First-principles data

| Compound | Space group | System | Theory | Result |
|---|---|---|---|---|
| Al₅N₂As₂Sb | No. 160 | - | PBEsol | density of states within about 0.2 eV of the Fermi level 0.261 states/eV per atom |
| FeTaF6 | Fm-3m | -1% uniaxial strain along [001] | PBEsol | density of states within about 0.2 eV of the Fermi level 0.592 states/eV per atom; spin polarisation near the Fermi level -100 %; largest spin moment on one atom 3.268 μB; energy relative to the unstrained cell 0.677 meV/atom; uniaxial stress, positive in tension -1.465 GPa |
| TaTiMo₃ | No. 107 | - | optB88-vdW | density of states within about 0.2 eV of the Fermi level 0.844 states/eV per atom |
| RhCu₂Al | No. 123 | - | BLYP | density of states within about 0.2 eV of the Fermi level 0.269 states/eV per atom; mean Fermi velocity 6.631 10⁵ m/s |
| hexagonal WC | No. 187 | - | optPBE-vdW | density of states within about 0.2 eV of the Fermi level 0.148 states/eV per atom |
| FeCu₄S₄ | No. 121 | under uniaxial strain of +1% in the [001] direction | LDA | density of states within about 0.2 eV of the Fermi level 0.394 states/eV per atom; spin polarisation near the Fermi level 71.87 %; largest spin moment on one atom 2.868 μB |
| Ru₃Si | No. 225 | keeping the Fe₃Si lattice | LAK | density of states within about 0.2 eV of the Fermi level 1.166 states/eV per atom; mean Fermi velocity 2.273 10⁵ m/s |
| NbMo₄Si | No. 38 | under uniaxial strain of +1% in the [001] direction | AM05 | density of states within about 0.2 eV of the Fermi level 0.829 states/eV per atom |
| Ti₂Ru₄RhAl₃ | No. 99 | - | HSE06 | density of states within about 0.2 eV of the Fermi level 0.293 states/eV per atom |
| La₂SbO₂ | No. 139 | - | PBEsol+SOC | density of states within about 0.2 eV of the Fermi level 0.175 states/eV per atom |
| TaZn3 | P-6m2 | - | WC | density of states within about 0.2 eV of the Fermi level 0.525 states/eV per atom; mean Fermi velocity 5.327 10⁵ m/s |
| Ca₃Zn | No. 221 | - | r²SCAN+SOC | density of states within about 0.2 eV of the Fermi level 1.109 states/eV per atom |
| ordered La₃As₁.₅P₀.₅ | No. 8 | under uniaxial strain of +0.5% in the [100] direction | AM05 | density of states within about 0.2 eV of the Fermi level 0.881 states/eV per atom |
| GeSiC | No. 44 | - | GFN1-xTB (tight binding) | density of states within about 0.2 eV of the Fermi level 0.081 states/eV per atom |
| AlB₃NAs₃ | No. 6 | - | GFN1-xTB (tight binding) | density of states within about 0.2 eV of the Fermi level 0.237 states/eV per atom |
| LiPdIn₂ | No. 225 | - | LDA | density of states within about 0.2 eV of the Fermi level 0.245 states/eV per atom; mean Fermi velocity 10.80 10⁵ m/s |